Calculations on SiHCH2CHCH2 adsorbate on Si-terminated RhSi(011) with the MnP structure (lattice axes b < a < c) with r²SCAN+rVV10//rev-vdW-DF2 (remark: the same calculation in rev-vdW-DF2 missed its lab check) yield a formation energy relative to CH4(g), SiH4(g) and H2(g) of 1.43 eV.
Calculations on interstitial oxygen in low-density amorphous InGaZnO4 (5.53 g/cm³) (at a site where it rests at charge 0 as a peroxide ion, with O bonded to Zn at 2.00 Å, In at 2.12 Å, Zn at 2.35 Å, In at 2.64 Å, and O bonded to In at 2.09 Å, Fermi level at the conduction band minimum, against ½O2) with HSE (remark: a learned potential made the glass; not checked against measurements, and a related check on crystals missed; one site in one model) yield a formation energy in charge state 0 of 1.09 eV and a formation energy in charge state -2 of -1.96 eV.
With rev-vdW-DF2, we obtain for Rh(C2H4)Cp adsorbed on Rh(211) (remark: this method missed its lab check) a formation energy, ΔE_form, using solid Rh, CH4 gas and H2 gas as references of 5.27 eV.
With rev-vdW-DF2, we obtain for incoming O atom adsorbed on Ru(10-15) with 5.9 C2H5 per nm² already on the surface (surface cell area 1.35 nm²) (remark: this method missed its lab check on clean surfaces; the layer rearranges into a lower form than its reference; the search may have missed a lower arrangement of the layer) a ΔEf [H2O(g)/H2(g) reference] of -0.36 eV and a ΔE_ads relative to the clean surface (positive = weaker adsorption) of 0.41 eV.
With rev-vdW-DF2, we obtain for Mo(CH3)Cl2 adsorbed on Mo(110) (remark: this method missed its lab check; some starts fell apart, so it may be short-lived) an energy of formation from Mo(s), CH4(g), HCl(g) and H2(g) of -2.36 eV.
Calculations on the Ir vacancy on fcc Ir(311) (in a larger cell of 165 sites, ideal cut) with GGA-PBEsol (remark: not checked against measurements) yield an E_f (relative to bulk) of 0.65 eV.
With HISS, we obtain for hydrogen interstitial near the interface between monoclinic HfO2(001) and amorphous SiO2 (0.5 Å into the amorphous SiO2 from interface 1, bonded to 1 O at charge +1, bonded to 2 Hf at charge -1, Fermi level at the VBM of monoclinic HfO2, against H2 molecules) (remark: one site in one model; its depth differs with its charge; not checked against measurements) a defect formation energy in charge state -1 of 5.48 eV.
Calculations on AlH(N(CH3)2) adsorbed on Al-terminated Al3Ta(110) with optB88-vdW//rev-vdW-DF2 (remark: the same calculation in rev-vdW-DF2 missed its lab check) yield an energy of formation from Al(s), CH4(g), NH3(g) and H2(g) of 0.36 eV.
With r²SCAN+rVV10//rev-vdW-DF2, we obtain for Sc(C2H5)Cp2 adsorbed on Al/Sc-terminated Al3Sc(111) (remark: the same calculation in rev-vdW-DF2 missed its lab check; some starts fell apart, so it may be short-lived) a formation energy, ΔE_form, using solid Sc, CH4 gas and H2 gas as references of 10.77 eV.
With rev-vdW-DF2, we obtain for Mo(HF)NF2 adsorbed on the Mo/N-terminated (001) surface of β-Mo2N (remark: this method missed its lab check) an energy of formation from Mo(s), HF(g), NH3(g) and H2(g) of -2.88 eV.
With r²SCAN+rVV10//rev-vdW-DF2, we obtain for MoHCp2 adsorbed on Si-terminated hexagonal MoSi2(10-11) (remark: the same calculation in rev-vdW-DF2 missed its lab check; the surface itself rearranges) a formation energy, ΔE_form, using solid Mo, CH4 gas and H2 gas as references of 10.94 eV.
Calculations on CH3CO adsorbed on Co(0001) with r²SCAN+rVV10//rev-vdW-DF2 (remark: the same calculation in rev-vdW-DF2 missed its lab check) yield a formation energy relative to CH4(g), H2O(g) and H2(g) of 1.99 eV.
Calculations on Al(CH3CH(CH2)CH3)3Cl adsorbed on Al-terminated Al3Ti(110) with rev-vdW-DF2 (remark: this method missed its lab check) yield an energy of formation from Al(s), CH4(g), HCl(g) and H2(g) of 5.19 eV.
Calculations on interstitial hydrogen near the interface between Si4O5N2 and Si(001) (1.9 Å into the amorphous Si4O5N2 from interface 2, bonded to 1 N at charge +1, bonded to 1 Si at charge -1, Fermi level at the VBM of Si, against H2 molecules) with HISS (remark: one site in one model; its depth differs with its charge; not checked against measurements) yield a defect formation energy in charge state -1 of 2.29 eV.
With DD-PBE0, we obtain for fluorine substituting for oxygen in amorphous indium zinc oxide with In:Zn = 1:3 (O site originally coordinated by Zn (2.02 Å) and three In (2.11, 2.11, 2.45 Å), EF at the CBM, referenced to ½F2 and ½O2) (remark: a learned potential made the glass; not checked against measurements; one site in one model) a formation energy in charge state +1 of -1.03 eV.
Calculations on (110)-oriented γ-TiAl with Al(CH3CH(CH2)CH3)3F adsorbed on its Al-terminated surface with RPBE//rev-vdW-DF2 (remark: the same calculation in rev-vdW-DF2 missed its lab check) yield an energy of formation from Al(s), CH4(g), HF(g) and H2(g) of 8.19 eV.
With rev-vdW-DF2, we obtain for OCHNCHO adsorbed on the Cu (111) facet (remark: this method missed its lab check) an E_form using H2O, CH4, NH3 and H2 gases as references of 3.13 eV.